Task: estimate the r2SCAN molecular dynamics result for the recoil ejection of TiO from the surface of initially bare TiN(100), then modified (added O: 8.4 per nm²) (kick along the outward normal to the group TiO as a whole with ligands that it shared with its neighbours, which has 1 Ti-N, 3 Ti-O and 1 O-Ti bonds to the surface and whose Ti lies 0.25 Å below the highest atom, 0.71 nm² cell at 0 K) (remark: not checked against measurements; the threshold for a recoil of one of its atoms alone could be quite different).
Answer: minimum recoil kinetic energy needed to escape the surface 15.9 eV and recoil-threshold to frozen-atom-removal energy ratio 1.01

Q: What does r2SCAN molecular dynamics give for the recoil ejection of H from the surface of Si₀.₅Ge₀.₅(100)-(2×1):H, one H per dimer atom, with an added O areal density of 13.1 nm⁻² (outermost H coordinated to 1 O of the surface, kicked straight out along the normal, lateral cell area 1.22 nm², 0 K) (remark: not checked against measurements)?
A: The minimum recoil kinetic energy needed to escape the surface is 6.64 eV and the recoil-threshold to frozen-atom-removal energy ratio is 1.27.

Task: estimate the r2SCAN molecular dynamics result for the recoil ejection of SiH2 from the surface of HBr-modified Si(100) (5.1 HBr nm⁻² added to the bare p(2×2) buckled-dimer surface) (COM kick to SiH₂ along the outward normal, 2 Si-Si bonds to slab, group's Si at depth 2.05 Å from topmost atom, A_cell = 1.18 nm², T = 0 K) (remark: this method missed its lab check on differences between elements' cohesive energies; the threshold for a recoil of one of its atoms alone could be quite different).
Answer: minimum recoil kinetic energy needed to escape the surface 6.02 eV and recoil-threshold to frozen-atom-removal energy ratio 1.17